DFT results

AgMgAsS4 (I-4) | PBEsol | enthalpy of formation -0.43 eV/atom
Lu3N2 (P-3m1) | PBEsol | enthalpy of formation -1.53 eV/atom
BaSr2SnN (P4/mmm) | r2SCAN-L | enthalpy of formation -0.71 eV/atom
Sn2InN (R-3m) | RPA@r2SCAN | enthalpy of formation 0.30 eV/atom
ZnGa2O4 (Imma) | LDA (remark: doubtful: it includes the strain energy of another functional's geometry) | enthalpy of formation -2.09 eV/atom
MnAsS4 (C2/m) | HSE06 (remark: doubtful: it includes the strain energy of another functional's geometry) | enthalpy of formation -0.24 eV/atom
Ca3As2 (P-3m1) | PET-OMAD-S (machine-learned potential) | enthalpy of formation -1.15 eV/atom
In2GeS (I-42d) | MACE-MPA-0 (machine-learned potential) | enthalpy of formation -0.22 eV/atom